Calculated properties

Within DFT-PBEsol, TiPtO4 (titanium platinum oxide) (space group I4_1md) is found to have a lowest zone-center optical phonon frequency (negative if imaginary) of 101.4 cm⁻¹.